DFT results

PET-OMAD-S+D3(BJ) (machine-learned potential) run on monoclinic HfPtS2Se2 (Pm, #6) finished: bulk modulus B = 55 GPa
MACE-MPA-0 (machine-learned potential) run on hexagonal MoN2Nb (P-6m2, #187) finished: bulk modulus B = 331 GPa
DFT (LDA) run on GeBi2Te4 (R-3m) finished: bulk modulus B = 41 GPa
MACE-MPA-0 (machine-learned potential) run on orthorhombic MgO5Zr2 (Cmcm, #63) finished: bulk modulus B = 127 GPa